DFT results

Q: What does rev-vdW-DF2 give for PbGeCSe (P3m1, trigonal)?
A: The atomic volume is 20.0 Å³ per atom.

Task: estimate the r²SCAN result for ordered Si0.5Ge0.5 (P63/mmc, hexagonal) (at 2 GPa).
Answer: atomic volume 17.4 Å³ per atom

Task: estimate the SevenNet-0 (machine-learned potential) result for PtFe2Mn (P3m1, trigonal).
Answer: atomic volume 12.9 Å³ per atom

Task: estimate the MACE-MPA-0 (machine-learned potential) result for NbTaCSi (R3m).
Answer: atomic volume 14.3 Å³ per atom